First-principles data

DFT-HSE06 predicts that O vacancy decorated with 2 H atoms near the (001) interface of monoclinic HfO2 on amorphous SiO2 (0.7 Å from interface 1 in m-HfO2) (remark: one site in one model; the passivant doesn't stay bonded at the defect; a nearby site is lower; a lower state of another sort isn't counted; its depth differs with its charge; not checked against measurements) has a binding energy (positive if bound) relative to 2 free H atoms (Fermi level at the VBM of monoclinic HfO2) of 9.61 eV.

HSE06+D3(BJ) predicts that an O-vacancy–2H complex near the interface of an amorphous HfO2 overlayer on monolayer WS2 (distance from interface 1 into the amorphous HfO2: 1.1 Å) (remark: one site in one model; the defect moves or rebonds away from this site; a lower structure may be missing; not checked against measurements) has a binding energy of 2 H relative to free atoms (positive = bound), in charge state +2 before and after of 4.59 eV and a binding energy (positive if bound) relative to 2 free H atoms (Fermi level at the CBM of monolayer WS2) of 4.59 eV.

DFT-r2SCAN gives a V_N–2H complex near the Si3N4/Si(001) interface (distance from interface 1 into the amorphous Si3N4: 0.3 Å) (remark: one site in one model; the defect moves or rebonds away from this site; not checked against measurements) a binding energy of 2 H relative to free atoms (positive = bound), in charge state -1 before and after of 7.00 eV, an energy gained on binding 2 isolated hydrogen atoms, Fermi level at mid-gap of Si of 7.62 eV and an energy released on binding 2 free H atoms, EF = E_CBM of Si of 7.00 eV.

DFT-r2SCAN predicts that a V_O–2H complex near the Si4O5N2/Si(001) interface (z = 0.6 Å into Si, with z = 0 at interface 2) (remark: one site in one model; a nearby site is lower; a lower state of another sort isn't counted; not checked against measurements) has a binding energy of 2 H relative to free atoms (positive = bound), in charge state 0 before and after of 4.61 eV, a binding energy w.r.t. 2 gas-phase H atoms (positive when bound), Fermi level at the valence band edge of Si of 4.61 eV, an energy gained on binding 2 isolated hydrogen atoms, Fermi level at mid-gap of Si of 4.61 eV and an energy released on binding 2 free H atoms, EF = E_CBM of Si of 4.61 eV.

HISS predicts that a near-interface N vacancy complexed with 2 H atoms for Si3N4 on the polar faces of GaN (interface 2 between GaN (N face, (000-1)) and amorphous Si3N4, 1.4 Å into the Si3N4) (remark: one site in one model; not checked against measurements) has a binding energy of 2 H relative to free atoms (positive = bound), in charge state +1 before and after of 6.27 eV, an Eb(2 H), free-atom reference, positive if bound, EF = E_VBM + Eg/2 of GaN of 6.27 eV and an energy gained on binding 2 isolated hydrogen atoms, Fermi level at the CBM of GaN of 4.39 eV.

DFT-r2SCAN gives an O vacancy with added 2 H near the interface of amorphous SiO2 on amorphous InGaZnO4 (model 2) (1.2 Å into the amorphous InGaZnO4 from interface 1) (remark: one site in one model; the defect moves or rebonds away from this site; an unsure charge correction; a lower structure may be missing; the passivant doesn't stay bonded at the defect; includes a wider rearrangement of the stack; not checked against measurements) a binding energy of 2 H relative to free atoms (positive = bound), in charge state +2 before and after of 2.66 eV.

DFT-r2SCAN gives a complex of one nitrogen vacancy and 2 hydrogen atoms near the interface of Al2O3 on GaN(0001) (1.5 Å from the Al2O3/Ga-face GaN(0001) interface (interface 1), on the GaN side) (remark: one site in one model; the defect moves or rebonds away from this site; includes a wider rearrangement of the stack; not checked against measurements) a binding energy of 2 H relative to free atoms (positive = bound), in charge state +2 before and after of 3.65 eV, a binding energy of 2 H relative to free atoms (positive = bound), in charge state +1 before and after of 3.62 eV and an energy gained on binding 2 isolated hydrogen atoms, Fermi level at the CBM of GaN of 3.79 eV.

HISS predicts that an O vacancy with added 2 H near the interface of SiO2 on Si(001) (model 3) (5.6 Å into the amorphous SiO2 from interface 1) (remark: one site in one model; includes a wider rearrangement of the stack; not checked against measurements) has a binding energy of 2 H relative to free atoms (positive = bound), in charge state 0 before and after of 6.17 eV, a binding energy w.r.t. 2 gas-phase H atoms (positive when bound), Fermi level at the valence band edge of Si of 6.13 eV, an energy gained on binding 2 isolated hydrogen atoms, Fermi level at mid-gap of Si of 6.17 eV and an energy released on binding 2 free H atoms, EF = E_CBM of Si of 6.17 eV.